Calculated properties

r²SCAN+rVV10 run on W4Re3MoSn4 in Amm2 finished: formation energy per atom = 0.1 eV per atom
DFT-HSE06 run on MgAu4CuAl2 in R-3m (remark: doubtful: it includes the strain energy of another functional's geometry) finished: formation energy per atom = -0.4 eV per atom
MACE-MPA-0 (machine-learned potential) run on BaMg6Al2 in P4/mmm finished: formation energy per atom = -0.1 eV per atom
PBEsol+SOC run on FrKCl2 in R-3m finished: formation energy per atom = -1.9 eV per atom
DFT-PBEsol run on TiNb in Pm-3m finished: formation energy per atom = 0.1 eV per atom
MACE-MPA-0 (machine-learned potential) run on NbRh8 in I4/mmm finished: formation energy per atom = -0.2 eV per atom
PET-MAD-S 1.6 (machine-learned potential) run on Mg3Y3Hg3Tl2In in Imm2 finished: formation energy per atom = -0.4 eV per atom
DFT-r2SCAN run on La3Pd in Pnma finished: formation energy per atom = -0.4 eV per atom